Simulation summary

formula & system & theory & reaction energy for hydrolysis to H$_{2}$Se [eV per H₂O] \\
\hline
ullmannite-type IrSbSe & anion: Se & r²SCAN+rVV10 & 1.51 \\